We ran HSE06 on r2SCAN geometries on an O atom (bonded to 2 In and 2 Ga at 1.87 to 2.22 Å) in amorphous In-Ga-Zn-O (In:Ga:Zn = 4:1:1) (defect-free, melt-quenched sample 4) (remark: such values missed their lab check; a learned potential made the glass) and found that its oxygen-17 quadrupolar coupling C_Q is 3.23 MHz.